Simulation summary

| formula | space group | system | functional | remark | result |
|---|---|---|---|---|---|
| reaction Al(N(CH3)2)2I* → Al(N(CH3)2)I* + N(CH3)2* on Al/Cu-terminated θ-CuAl2(101) | - | - | r²SCAN+rVV10//rev-vdW-DF2 | the same calculation in rev-vdW-DF2 missed its lab check | activation barrier relative to the adsorbed reactant 0.63 eV; energy of the activated complex relative to the reactant in the gas phase -2.20 eV |
| monolayer CuInP2Se6 with a CuInP2S6-type structure | - | at +2% biaxial strain, uniform polarization reversal at fixed lattice, starting with the dipole pointing up, s is the path length over all atoms | r²SCAN+rVV10 | not checked against measurements | ΔE(s = 0.24 Å) 19.1 meV per 10-atom cell; ΔE(s = 0.49 Å) 61.4 meV per 10-atom cell; ΔE(s = 0.75 Å) 107.4 meV per 10-atom cell; ΔE(s = 1.07 Å) 143.2 meV per 10-atom cell; ΔE(s = 1.34 Å) 151.3 meV per 10-atom cell; ΔE(s = 1.59 Å) 151.1 meV per 10-atom cell |
| a-GaZnO (Ga:Zn = 5:1) | - | O atom (bonded to 2 Ga; to 2 Ga and 1 Zn without the defect; 1.55 Å from the defect) at interstitial H (charge +1; as a hydroxyl; nearest metals Ga at 2.3 Å, Ga at 2.5 Å, Zn at 2.6 Å, Ga at 2.6 Å and Zn at 3.1 Å) | r²SCAN | such values missed their lab check; a learned potential made the glass | ¹⁷O C_Q -5.56 MHz; quadrupole asymmetry parameter η 0.86 |
| the aqueous conversion of [Ru(C6H5O7)(OH)(H2O)2] (octahedral, triplet, ligand bound by 1 alcohol O and 2 carboxyl O, protonated at carboxyl O) to [Ru(C6H6O7)(OH)2(H2O)] (trigonal bipyramidal, singlet, ligand bound by 1 alcohol O and 1 carboxyl O, protonated at carboxyl O ×2) | - | balanced by liquid water; ligand, in any protonation state: citrate | r²SCAN-D4/SMD//B3LYP-D4 with no outer waters | not checked against measurements | ΔG° at 25 °C 38.7 kJ mol⁻¹ |
| zinc-blende ZnTe | - | B on Zn's site, charge +1 | PBEsol (partly with r²SCAN force constants) + T-matrix | not checked against measurements; the defect's scattering is probably a little low; a charged defect's resonance can depend on the cell's size | lowest-lying phonon scattering resonance frequency, phase-shift derived, sharp or broad 2.5 THz |
| amorphous SiO2 bearing F, in a rearranged configuration | - | one impact of a neutral 50 eV Ar atom, incident along the normal, aimed at a point 0.1 Å from the highest Si atom, on a line that passes 0.89 Å from F 0.8 Å above the top and 0.10 Å from Si 0.4 Å below the top, slab at 0 K, at the moment of the greatest force on the projectile | RPBE on r²SCAN geometries | not checked against measurements; one trajectory, not a mean; a learned potential made the glass | potential energy with respect to the substrate at rest and the projectile at infinite separation 16.12 eV |
| Si dangling bond (backed by three O) with added SH near the interface of nitrided SiO2 on Si(001) | - | 5.9 Å into the amorphous SiO2 from interface 1 | HISS | one site in one model; the site was built around H, so may be tight; a lower structure may be missing; not checked against measurements | EB vs. free SH radical, positive if bound, constant charge 0 2.37 eV; Eb(SH) relative to the isolated SH radical, Eb > 0 if bound, EF = EV of Si 1.99 eV; energy released on binding a free SH radical, Fermi level at the middle of the Si band gap 2.37 eV; binding energy (positive if bound) relative to a free SH radical, Fermi level at the CBM of Si 2.37 eV |
| Re | P63/mmc | in tension along [2-1-10], other stresses relaxed | r²SCAN | in r2SCAN the structure is unstable, or nearly so, even before it's strained | d(Re–Re) (most elongated Re–Re bond, tensile strain ε = 0%) 2.756 Å; d(Re–Re) (most elongated Re–Re bond, tensile strain ε = 1%) 2.784 Å; d(Re–Re) (most elongated Re–Re bond, tensile strain ε = 2.5%) 2.825 Å; d(Re–Re) (most elongated Re–Re bond, tensile strain ε = 5%) 2.894 Å; d(Re–Re) (most elongated Re–Re bond, tensile strain ε = 7.5%) 2.963 Å |
| 5-fold site on the ScF3(100) surface | - | ligand transfer F* + GeCl4 → Cl* + GeFCl3, which hands Cl to a top Sc atom (originally bonded to 5 F), 1.62 nm² cell | transition-state theory on HSE06-D3(BJ)//r²SCAN+rVV10 | r2SCAN+rVV10 missed its lab check on barriers; the products lie above the transition state | common logarithm of the reaction frequency per free site in s⁻¹ at 150 °C, gas supplied at 1 Torr 2.1; common logarithm of the reaction frequency per free site in s⁻¹ at 250 °C, gas supplied at 1 Torr 1.7; common logarithm of the reaction frequency per free site in s⁻¹ at 350 °C, gas supplied at 1 Torr 1.5; log10 k (k in s⁻¹) at 150 °C, starting from the adsorbed state 8.8; log10 k (k in s⁻¹) at 250 °C, starting from the adsorbed state 9.6; log10 k (k in s⁻¹) at 350 °C, starting from the adsorbed state 10.1 |
| CuAu-I ordered InGaAs2 | P-4m2 | substitutional Ir impurity at the Ga site (Ir(Ga)), In and Ga in alternate (001) planes (the real alloy is mostly random), charge +2, atom: In with 4 As at 2.61 to 2.70 Å, 4.2 Å from the defect | r²SCAN ΔSCF | such values missed their lab check, which had only other elements; one k-point can split like atoms by about 0.3 eV | In 3d core-level shift relative to the perfect crystal 0.32 eV; initial-state In 3d binding-energy shift with respect to the pristine crystal 0.39 eV; final-state contribution to the In 3d core-level shift relative to the perfect crystal -0.07 eV |
| bare θ-TaN(0001), Ta termination | - | ordered monolayer of the thiol C4H10S (R-SH → RS* + ½ H2, R = butyl) | rev-vdW-DF2 | not checked against measurements; the uncoated surface has a lower, rebuilt form; a small difference, which magnifies errors | reaction energy ΔEr per molecule inserted into the monolayer (from 3.84 to 4.48 molecules/nm², negative if downhill) -3.4 eV; reaction energy ΔEr per molecule inserted into the monolayer (from 4.48 to 5.38 molecules/nm², negative if downhill) -1.3 eV |
| Ge(110) with a single hydrogen atom chemisorbed on each first-layer germanium atom | - | etch step (*Ge)(*GeH)2Ge• + CH2F2(g) → (*Ge)(*GeH)2GeF + CH2F(g) (the dangling bond taking F from CH2F2), 1.36 nm² cell | transition-state theory on rev-vdW-DF2//r²SCAN+rVV10 | r2SCAN+rVV10 missed its lab check on barriers; semilocal DFT tends to lower or remove radicals' barriers | decadic logarithm of the barrier-crossing frequency per vacant site in s⁻¹ from the gas at 1 Torr and 25 °C -12.0; decadic logarithm of the barrier-crossing frequency per vacant site in s⁻¹ from the gas at 1 Torr and 250 °C -5.5; decadic logarithm of the barrier-crossing frequency per vacant site in s⁻¹ from the gas at 1 Torr and 600 °C -1.8; log₁₀ of the surface reaction rate constant k (s⁻¹) from the adsorbed state at 25 °C -4.3; log₁₀ of the surface reaction rate constant k (s⁻¹) from the adsorbed state at 250 °C 3.0 |
| Si vacancy with added 4 H near the interface of Si3N4 on Si(001) | - | 1.2 Å into the Si from interface 1 | HISS | one site in one model; includes a wider rearrangement of the stack; the carrier is trapped on other atoms nearby; not checked against measurements | ΔE_pass (molecular H2 reference, EF at Si midgap, negative if exothermic) -2.89 eV |
| a-InGaO (In:Ga = 1:1) | - | O atom (neighbours Ga at 1.88 Å (which has 4 O), In at 2.10 Å (6 O), In at 2.13 Å (4 O); 3.15 Å from the defect) at an O vacancy holding one H (charge -1; as H on metal; the missing O was bonded to 2 In and 2 Ga; nearest metals Ga at 2.3 Å, In at 2.3 Å, Ga at 2.5 Å, In at 2.7 Å and Ga at 2.8 Å) | r²SCAN | not checked against measurements; a learned potential made the glass; it may ionize in a larger cell; metals trap two of the electrons, and in HSE06 such forms are almost never as stable as charge +1; without the cell's charged background, about 0.2 eV higher per unit of positive charge; with the core hole its sign may differ | initial-state chemical shift of the O 1s binding energy from its mean in the defect-free film -0.70 eV; initial-state oxygen 1s core-electron binding energy minus that of the same atom without the defect -0.49 eV |
| transition state of the gas-phase ligand exchange Cu(P(CH3)3)(acac) + Zn(C2H5)2 → Cu(P(CH3)3)(C2H5) + Zn(C2H5)(acac) | - | singlet path; acac: acetylacetonate | ωB97X-D3(BJ) | - | forming Zn–O bond length 2.07 Å; MBO of the forming Zn–O bond 0.40 |
| pristine (100) facet of TiN | - | one impact of a neutral 25 eV H atom, incident along the normal, on a line that passes 1.08 Å from N at the top and 1.12 Å from Ti 0.2 Å below the top, slab at 0 K, at the moment of the greatest force on the projectile | RPBE on r²SCAN geometries | not checked against measurements; one trajectory, not a mean; leaves out the loss to the electrons, which may be larger | potential energy with respect to the substrate at rest and the projectile at infinite separation 19.74 eV |
| SiH3CH3* scission to SiH2CH3* + H* on Si-terminated RhSi (011) (MnP structure type, axis convention b < a < c) precovered by 10.1 F nm⁻² | - | 1.58 nm² cell | r²SCAN+rVV10//rev-vdW-DF2 | the same calculation in rev-vdW-DF2 missed its lab check on clean surfaces' barriers; the layer has a lower arrangement that the search missed; the surface itself rearranges; counts from the reactant's rearranged layer; may include a further rebuilding of the surface; the barrier may be too low, as DFT didn't follow the whole path; it binds differently on the clean surface | TS energy shift, covered minus clean surface, gas-referenced -0.25 eV |
| the reaction ZrCp2Cl2* → ZrCp2Cl* + Cl* on Si-terminated ZrSi2(021) (axes c < a < b) | - | - | RPBE//rev-vdW-DF2 | DFT didn't follow the whole path; the reactant is unbound in this method, so this means little | activation barrier relative to the adsorbed reactant 0.45 eV |
| W2N | I41/amd | Au migration by the interstitial mechanism | r²SCAN | - | net Bader charge of the Au atom in the transition state -0.85 e; magnetic moment of Au at the transition state 0 μ_B; relaxation volume ΔV_rel at the transition state 31.5 Å³; shortest Au-N interatomic distance at the saddle point 2.38 Å; shortest Au-W interatomic distance at the saddle point 2.40 Å |
| cubic yttrium oxide | - | complex of a substitutional Al impurity at the Y site and the O self-interstitial (Al(Y)–O(i)), in its lowest form at each charge | r²SCAN | not checked against measurements | lowest diagonal component of the elastic dipole tensor in its principal axes, for charge state +2 and a Fermi level at the valence band edge (positive if it swells the crystal) -9.2 eV; middle principal elastic dipole moment at charge +2, Fermi level at VBM (sign convention: positive expands the crystal) -5.1 eV; largest principal elastic dipole component, q = +2, Fermi level referenced to and set at the VBM (positive sign for lattice dilation) 3.9 eV |
| MgO (magnesium oxide) | - | complex of a substitutional N impurity at the O site and a Mg-site vacancy (N(O)–V(Mg)), charge -1, spin 1, about C2v symmetry, nucleus: Mg with 5 O at 2.01 to 2.09 Å and 1 N at 2.24 Å, 2.24 Å from the atom with the most spin | PBEsol on HSE06 geometries | - | CQ(²⁵Mg) 2.89 MHz; net spin within the atom's Voronoi cell 0.031 electrons |
| Rh(111) bearing 1.0 terrace F per nm² | - | etch step *RhF3 + *F → RhF4(g) (the Rh is an adatom, and takes F from the terrace), 0.99 nm² cell | r²SCAN+rVV10 | not checked against measurements; a higher saddle may lie on the way; r2SCAN+rVV10's magnetism here may be an artefact; the open-shell product is less sure | overall energy barrier, desorption included (largest energy rise from any state to any later state) 4.30 eV |
| reaction Mo(CH2CHCH2)Cp(CO)2* → MoCp(CO)2* + CH2CHCH2* on Mo(110) precovered with 4.6 O per nm² | - | 1.75 nm² cell | harmonic transition-state theory on rev-vdW-DF2 | this method missed its lab check on clean surfaces' barriers; any barrier to entering the layer is left out; may be too fast, as any rise to the separated fragments isn't counted | log10 of the unblocked reaction probability per gas-surface encounter at 300 °C (no blocking by the layer) 0.0 |
| a-GaZnO (Ga:Zn = 1:5) | - | O atom (bonded to 4 Zn; 2.93 Å from the defect) at an O vacancy holding two H (charge 0; as two H on metals; the missing O was bonded to 4 Zn; nearest metals Zn at 1.6 Å, Zn at 2.1 Å, Zn at 2.1 Å, Zn at 2.7 Å and Zn at 3.5 Å) | LAK on r²SCAN geometries | such values missed their lab check; a learned potential made the glass; includes a lasting rearrangement of the glass | ¹⁷O C_Q -2.07 MHz |